DFT results

Within r2SCAN+rVV10, NF3 (R-3) is found to have a volumetric mass density of 2.18 g/cm³, an energy above the convex hull of competing phases of 7 meV per atom and a cohesive energy of 2.43 eV per atom.
HfTiNb2O6N2 (P-1) was studied in r²SCAN, where its volumetric mass density equals 6.93 g/cm³ and its cohesive energy equals 6.94 eV per atom.
Sm8Bi3O9 (I-4m2) was studied in r2SCAN+rVV10, where its volumetric mass density equals 8.15 g/cm³, its energy above the convex hull of competing phases equals 48 meV per atom and its DOS at the Fermi level equals 0.09 per eV per atom.
Within r²SCAN, Fe2IrB (I-4) is found to have a volumetric mass density of 11.78 g/cm³, an energy above the convex hull of competing phases of 61 meV per atom, a cohesive energy of 5.83 eV per atom and a DOS at the Fermi level of 0.47 per eV per atom.
Within optB86b-vdW, Y2SnTe7 (Cmmm) is found to have a volumetric mass density of 6.42 g/cm³ and a DOS at the Fermi level of 0.327 per eV per atom.
CsBaP (P4/nmm) was studied in r2SCAN+rVV10, where its volumetric mass density equals 4.00 g/cm³ and its cohesive energy equals 3.06 eV per atom.
La3Zn2N3 (I4/mmm) was studied in r²SCAN, where its volumetric mass density equals 6.81 g/cm³, its energy above the convex hull of competing phases equals 30 meV per atom, its cohesive energy equals 4.77 eV per atom and its DOS at the Fermi level equals 0.23 per eV per atom.
Sc6Fe17Ga6Sb (Fm-3m) was studied in r²SCAN, where its volumetric mass density equals 6.51 g/cm³, its energy above the convex hull of competing phases equals 134 meV per atom, its cohesive energy equals 4.29 eV per atom and its DOS at the Fermi level equals 0.69 per eV per atom.
VS2 (I-4m2) was studied in r²SCAN, where its volumetric mass density equals 3.49 g/cm³, its energy above the convex hull of competing phases equals 63 meV per atom, its cohesive energy equals 4.51 eV per atom and its DOS at the Fermi level equals 0.37 per eV per atom.
Al4Si3O12 (Pnma) was studied in r²SCAN, where its volumetric mass density equals 3.39 g/cm³, its energy above the convex hull of competing phases equals 139 meV per atom and its cohesive energy equals 6.33 eV per atom.
Rb2Te2 (Pbam) was studied in r2SCAN+rVV10, where its volumetric mass density equals 4.55 g/cm³, its energy above the convex hull of competing phases equals 24 meV per atom and its cohesive energy equals 2.68 eV per atom.
Within r²SCAN, Pd3Au2Cd (P-3m1) is found to have a volumetric mass density of 13.90 g/cm³, an energy above the convex hull of competing phases of 5 meV per atom, a cohesive energy of 3.64 eV per atom and a DOS at the Fermi level of 0.20 per eV per atom.
When ZrTiO4 (orthorhombic, Pbcn) is measured, the density is 5.15 g/cm³ (theoretical density from unit cell). Within r2SCAN+U, ZrTiO4 (I41/amd) is found to have a volumetric mass density of 4.56 g/cm³ and an energy above the convex hull of competing phases of 108 meV per atom.
Ba6ZrO8 (Fm-3m) was studied in r2SCAN+rVV10, where its volumetric mass density equals 5.61 g/cm³, its energy above the convex hull of competing phases equals 70 meV per atom and its cohesive energy equals 5.86 eV per atom.
Within r2SCAN+U, K4Cu3O2(BO3) (Pnma) is found to have a volumetric mass density of 3.09 g/cm³ and an energy above the convex hull of competing phases of 50 meV per atom.
Cs2RbFeF6 (Fm-3m) was studied in r2SCAN+U, where its volumetric mass density equals 4.40 g/cm³ and its energy above the convex hull of competing phases equals -27 meV per atom.
Within r²SCAN, KW2SbO8 (P1) is found to have a volumetric mass density of 5.83 g/cm³, an energy above the convex hull of competing phases of 49 meV per atom and a cohesive energy of 5.63 eV per atom.
Ba4SnP4 (P-43n) was studied in r2SCAN+rVV10, where its volumetric mass density equals 4.46 g/cm³, its energy above the convex hull of competing phases equals 6 meV per atom and its cohesive energy equals 4.09 eV per atom.
Within r²SCAN, PbCuOSe (P4/nmm) is found to have a volumetric mass density of 7.53 g/cm³, an energy above the convex hull of competing phases of 38 meV per atom, a cohesive energy of 3.71 eV per atom and a DOS at the Fermi level of 0.44 per eV per atom.
Within r²SCAN, AgHg3 (P-6m2) is found to have a volumetric mass density of 13.21 g/cm³, a cohesive energy of 1.01 eV per atom and a DOS at the Fermi level of 0.26 per eV per atom.
LiNiGa2 (Fm-3m) was studied in r2SCAN+rVV10, where its volumetric mass density equals 6.92 g/cm³, its energy above the convex hull of competing phases equals 11 meV per atom, its cohesive energy equals 3.54 eV per atom and its DOS at the Fermi level equals 0.23 per eV per atom.
LiNi4O5 (I4/m) was studied in r²SCAN, where its volumetric mass density equals 6.13 g/cm³, its energy above the convex hull of competing phases equals 29 meV per atom, its cohesive energy equals 4.74 eV per atom and its DOS at the Fermi level equals 0.29 per eV per atom.
CdAsP (I212121) was studied in r²SCAN, where its volumetric mass density equals 5.08 g/cm³, its energy above the convex hull of competing phases equals 30 meV per atom and its cohesive energy equals 2.59 eV per atom.
Within r2SCAN+rVV10, KLaIn4I8 (I-4) is found to have a volumetric mass density of 5.08 g/cm³, an energy above the convex hull of competing phases of 40 meV per atom and a cohesive energy of 2.97 eV per atom.
Within r2SCAN+rVV10, SrZnSb2 (Pnma) is found to have a volumetric mass density of 5.97 g/cm³, an energy above the convex hull of competing phases of -13 meV per atom, a cohesive energy of 3.00 eV per atom and a DOS at the Fermi level of 0.05 per eV per atom.
Y3Ta3OsIr4PtSb6 (P-62m) was studied in r²SCAN, where its volumetric mass density equals 12.33 g/cm³, its energy above the convex hull of competing phases equals 241 meV per atom, its cohesive energy equals 5.85 eV per atom and its DOS at the Fermi level equals 0.52 per eV per atom.
Within r²SCAN, LaMgTaO5 (P4/nmm) is found to have a volumetric mass density of 5.71 g/cm³, an energy above the convex hull of competing phases of 98 meV per atom and a cohesive energy of 6.76 eV per atom.
Within r2SCAN+rVV10, C17H50Br (P1) is found to have a volumetric mass density of 0.92 g/cm³, an energy above the convex hull of competing phases of 42 meV per atom, a cohesive energy of 3.86 eV per atom and a DOS at the Fermi level of 0.04 per eV per atom.
Within r²SCAN, MgMn2Se2S (P3m1) is found to have a volumetric mass density of 3.72 g/cm³, an energy above the convex hull of competing phases of 16 meV per atom and a cohesive energy of 3.87 eV per atom.
When SbTeI (Pnma) is measured, the density is 5.96 g/cm³ (298 K, X-ray). SbTeI (Pnma) was studied in optB86b-vdW, where its volumetric mass density equals 5.91 g/cm³ and its energy above the convex hull of competing phases equals 9 meV per atom.
Within r²SCAN, GaGe8As (R3m) is found to have a volumetric mass density of 5.27 g/cm³, an energy above the convex hull of competing phases of 17 meV per atom and a cohesive energy of 3.75 eV per atom.
Experiment gives Li2Si2O5 (Ccc2) a density of 2.454 g/cm³ (orthorhombic). Li2Si2O5 (Ccc2) was studied in r²SCAN, where its volumetric mass density equals 2.46 g/cm³ and its cohesive energy equals 5.80 eV per atom.